Computed values

Formula	System	Functional	Remark	Aluminum-carbon distance in the activated complex (bond being broken) [Å]	Modulus of the imaginary harmonic frequency of the transition structure on a rigid slab [cm⁻¹]	q_Bader(ads) at the TS [e]	ZPE correction to Ea,fwd [eV]
the reaction Al(CH3)3* → Al(CH3)2* + CH3* on Al-terminated θ-CuAl2(001) precovered with 6.8 CH3 per nm²	1.46 nm² cell	rev-vdW-DF2	the surface itself rearranges; the layer rearranges into a higher form than its reference, and a lower one may exist	2.92	33	-0.57	0.02
the reaction Al(C2H5)Br* → AlBr* + C2H5* on Al-terminated γ-TiAl(110)	-	rev-vdW-DF2	-	2.61	54	-0.97	-0.02
Al(C₂H₅)₃Cl* → Al(C₂H₅)₂Cl* + C₂H₅* on Al/Rh-terminated RhAl(110)	-	rev-vdW-DF2	-	3.12	40	-0.29	-0.03
Al(CH₂CHCH₂)(C₂H₅)* → Al(C₂H₅)* + CH₂CHCH₂* on Al/Ir-terminated IrAl(110)	-	rev-vdW-DF2	-	2.94	135	0.55	-0.03
CH₃CH(CH₂)CH₃ transfer from adsorbed Al(CH₃CH(CH₂)CH₃)2F to the Al-terminated Al₃Ta(110) surface to leave adsorbed Al(CH₃CH(CH₂)CH₃)F	-	rev-vdW-DF2	-	3.59	138	-1.16	-0.04
Al(CH₃)Cl* → AlCl* + CH₃* on Al/Ni-terminated NiAl(110)	-	rev-vdW-DF2	-	2.99	76	0.05	-0.02
reaction Al(CH3CH(CH2)CH3)2(Cp)* → Al(CH3CH(CH2)CH3)2* + (Cp)* on Al-terminated Al3Ti(110)	-	rev-vdW-DF2	-	2.38	63	-0.56	-0.07
reaction Al(C2H5)2(Cp)* → Al(C2H5)(Cp)* + C2H5* on Al/Co-terminated CoAl(110)	-	rev-vdW-DF2	the program warned about an electronic state	2.46	88	-0.66	-0.03
the reaction Al(CH3CH(CH2)CH3)(acac)* → Al(acac)* + CH3CH(CH2)CH3* on Al-terminated RuAl(100)	acac: acetylacetonate	rev-vdW-DF2	-	2.48	41	-1.65	-0.03
surface reaction CpAl(CH₃CH(CH₂)CH₃)2(ads) → CpAl(CH₃CH(CH₂)CH₃)(ads) + CH₃CH(CH₂)CH₃(ads) on Al/Sc-terminated Al₃Sc(111)	-	rev-vdW-DF2	-	2.85	69	-1.21	-0.01